When Sr₄B₂O₆BrCl (space group P3m1, No. 156) is calculated with MACE-MPA-0+D3(BJ) (machine-learned potential), the elastic stiffness coefficient c44 is 16.06 GPa, the Poisson's ratio (Voigt–Reuss–Hill average) is 0.300, the aggregate compressional wave velocity V_P is 5.007 km/s, the transverse acoustic velocity v_T in polycrystalline form is 2.675 km/s and the Debye temperature Θ_D from the average sound velocity is 342.4 K.